PET-OMat-S (machine-learned potential) run on AgCl (P6₃mc, No. 186) finished: elastic constant C44 = 4.28 GPa
MACE-MPA-0 (machine-learned potential) run on K5Sr2Bi3 (I4/mmm) finished: elastic constant C44 = 8.35 GPa, Poisson's ratio (Hill average) = 0.259, longitudinal speed of sound in a polycrystal = 2.595 km/s, transverse speed of sound in a polycrystal = 1.481 km/s, elastic Debye temperature = 138.0 K
PET-MAD-S 1.6 (machine-learned potential) run on Nb6AlSiC4 (P-6m2) finished: elastic constant C44 = 166.7 GPa
r2SCAN+rVV10 run on Mo (Im-3m) finished: elastic constant C44 = 109.8 GPa, Poisson's ratio (Hill average) = 0.298, longitudinal speed of sound in a polycrystal = 6.665 km/s, transverse speed of sound in a polycrystal = 3.575 km/s, elastic Debye temperature = 475.7 K; vs measured: C44 110 GPa (bcc), Poisson's ratio 0.32 (bcc, 298 K), longitudinal speed of sound 6286 m/s, transverse speed of sound 3505 m/s (293 K), Debye temperature 459 K